Calculations on PbCaBa (space group Pnma, No. 62) (pressurized to 1 GPa) with r²SCAN yield a calculated band gap of 0.49 eV.
Calculations on AlNiPdHf (space group F-43m, No. 216) (at the lattice parameters of HfPdAuAl) with LDA yield a calculated band gap of 0.00 eV.
Calculations on Ti3ZrS3Se5 (space group Cm) (at 8 GPa) with GFN1-xTB (tight binding) (remark: doubtful: it relaxed to a cell whose proportions differ from the given one's by over 8%) yield a calculated band gap of 0.00 eV.
With LDA, we obtain for MnMg<sub>2</sub>Se<sub>3</sub> (space group Imm2, No. 44) (parallel spin configuration) a calculated band gap of 1.00 eV.
Calculations on Y4PtAl3 (space group Pmm2) with HSE06 yield a calculated band gap of 0.00 eV.
Calculations on AlB4N5 (space group I-4m2) (-0.5% biaxial strain in the (100) plane) with HSE06 yield a calculated band gap of 4.62 eV.
With HISS, we obtain for CoLaGe (space group P4/nmm, No. 129) (antiferromagnetic order between adjacent (100) planes) a calculated band gap of 0.00 eV.
Calculations on Ni3Co3Ga2 (space group Pmmm) (+3.6% biaxial strain in the (001) plane) with TASK yield a calculated band gap of 0.00 eV.
Calculations on AgAu<sub>2</sub>Y<sub>3</sub>Cd<sub>2</sub>Mg (space group Ama2, No. 40) with HISS yield a calculated band gap of 0.00 eV.
Calculations on MgGeZnSe3 (space group P3m1) with HSE06 yield a calculated band gap of 0.53 eV.
Calculations on Ti8Si2C3N (space group Cm) (+3% shear strain between [001] and [010]) with PBEsol yield a calculated band gap of 0.00 eV.
Calculations on BiAsTe<sub>3</sub> (space group P2<sub>1</sub>/m, No. 11) with HSE12 yield a calculated band gap of 0.98 eV.
With HSEsol, we obtain for C<sub>7</sub>H<sub>9</sub>NO<sub>2</sub>Se (space group P1, No. 1) (+2.4% uniaxial deformation along [001], cell otherwise fixed) (remark: doubtful: a control may not isolate what it is meant to, or may not be quite as described) a calculated band gap of 5.17 eV.
Calculations on LiMoPO (space group Pmma) (-1.2% biaxial strain in the (100) plane) with PBEsol+DMFT yield a calculated band gap of 0.00 eV.
Calculations on Y2PdMn3In4 (space group P-4m2) with HSE06 yield a calculated band gap of 0.00 eV.
With HSE06, we obtain for SnPbO<sub>2</sub>Br<sub>2</sub> (space group P4mm, No. 99) a calculated band gap of 0.00 eV.
With HSE06+D3, we obtain for Al<sub>2</sub>Ca<sub>2</sub>Te<sub>5</sub> (space group P-3m1, No. 164) ((0001) biaxial strain, ε<sub>∥</sub> = +1.6%, ε<sub>⊥</sub> = 0) a calculated band gap of 0.95 eV.
Calculations on 27H-silicon carbide (space group P3m1, No. 156) (-0.5% uniaxial strain parallel to [11-20]) with r²SCAN yield a calculated band gap of 2.28 eV. Experimentally, unstrained SiC (6H, P63mc) has a band gap of 3.0 eV (298 K).
With PBE0, we obtain for Sr6SSe3Te2 (space group C2/m) (on the lattice of Ba6SSe3Te2) a calculated band gap of 3.53 eV.
With PBEsol, we obtain for Ir<sub>4</sub>Mn<sub>5</sub> (space group I4/mmm, No. 139) (pressurized to 12 GPa) (remark: not the ground state) a calculated band gap of 0.00 eV.
Calculations on RaSb2O6 (space group P-31m) (+3% biaxial strain in the (0001) plane, other dimensions held) with HSE06 yield a calculated band gap of 3.95 eV.
With PBEsol, we obtain for Ni2In-type CaH2 (space group P63/mmc) (started as P63/mmc) a calculated band gap of 0.43 eV.
Calculations on Ni<sub>4</sub>PtFe<sub>2</sub>Mn (space group P4/mmm, No. 123) with WC yield a calculated band gap of 0.00 eV.
With HSE06, we obtain for CdZnSi2O6 (space group P3m1) a calculated band gap of 1.67 eV.